First-principles data

We ran rev-vdW-DF2//r2SCAN+rVV10 on the reaction Cl* + H* → HCl(g) (recombinative desorption; both atoms leave one Si atom) with both atoms from the first of two neighbouring top atoms that aren't dimerised (SiH-Cl and SiH-H) on otherwise H-covered Si(001)-2×1, strained by −3.0% in its plane (2.22 nm² cell) (remark: r2SCAN+rVV10 missed its lab check on barriers) and found that its activation energy barrier (Ea) is 2.33 eV and its energy barrier of the reverse surface reaction, from adsorbed products is 0.47 eV. When the etch step (*O)Si(OH)3 + H2O(g) → *OH + Si(OH)4(g) (H2O breaking the last Si-O back bond; once the site has reacted with 1 H2O) on amorphous SiO2 surface with 4.1 OH nm⁻² (at a site where one Si atom starts bonded to O at 1.61, O at 1.62, O at 1.63, O at 1.64 Å, 1.45 nm² cell) is calculated with rev-vdW-DF2//r2SCAN+rVV10 (remark: r2SCAN+rVV10 missed its lab check on barriers; a higher saddle may lie on the way; one patch of a glass that a learned potential made; one site of one small amorphous model; the surface is metastable, as it has a lower form), the activation energy from the adsorbed state is 1.59 eV, the ΔETS (relative to the separated reactants) is 0.85 eV, the transition-state energy relative to the adsorbed products is 1.30 eV and the overall barrier height with desorption, max(Ej − Ei) for state j after state i is 1.59 eV.